At the PBEsol level, tetragonal Co3Ni2Rh6Be2Al3 (P4/mmm) shows a volume of 11.7 Å³ per atom.

At the r2SCAN+rVV10 level, monoclinic YCrNbO7 (P21/c) shows a volume of 13.0 Å³ per atom.

According to r2SCAN+U, triclinic GaTi3O6 (P-1) has a volume of 12.2 Å³ per atom.

According to r2SCAN, orthorhombic HfCu2 (Imma) (no spin) has a volume of 14.8 Å³ per atom.

At the r2SCAN level, triclinic BaZnW2Te6 (P-1) shows a volume of 32.7 Å³ per atom.

At the r2SCAN+rVV10 level, Li2PmTl (Fm-3m) shows a volume of 20.5 Å³ per atom.

According to r2SCAN, Y2PtZrO6 (Cm) has a volume of 13.5 Å³ per atom.

At the r2SCAN+rVV10 level, monoclinic InAlNbTe5 (P21) shows a volume of 33.1 Å³ per atom.

At the r2SCAN level, cubic Nb3Zn (Pm-3n) shows a volume of 17.1 Å³ per atom.

According to r2SCAN, Cs3Na2Al3TiF18 (R3m) has a volume of 17.7 Å³ per atom.

At the r2SCAN level, monoclinic MgB2O4 (C2/c) shows a volume of 7.8 Å³ per atom.

According to r2SCAN, monoclinic Y2PtO5 (Cc) has a volume of 13.0 Å³ per atom.